Calculated properties

compound & space group & functional & result \\
\hline
RbBa2ReN4 & Pmn21 & DFT (r2SCAN) & distance to the next valence band 0.00 eV \\
Sr2LiNTe & P4/mmm, no. 123 & r2SCAN shifted to the HSE06 gap & refractive index at 589 nm (across c) 2.65; refractive index at 589 nm (along c) 2.58 \\